Simulation summary

1. In2S6Zn3 in P3m1, trigonal: r2SCAN+rVV10 electron mass (in the ab plane) 0.21 m_e, electron mass (along c) 0.18 m_e
2. K3Pm2TbSe6 in C2/m: r2SCAN+rVV10 electron mass (along a) 0.46 m_e, electron mass (along b) 0.46 m_e, electron mass (normal to the ab plane) 0.72 m_e
3. C2H8N4O4Se in P-1: r2SCAN+rVV10 electron mass (at 7° from [110]) 1.6 m_e, electron mass (at 3° from [1−10]) 5.7 m_e, electron mass (at 3° from the normal to the ab plane) 9.8 m_e
4. K2Se6Tb2Zr in C2/m, monoclinic: r2SCAN+rVV10 electron mass (along b) 0.44 m_e, electron mass (at 4° from the normal to the bc plane) 0.72 m_e, electron mass (at 4° from c) 1.6 m_e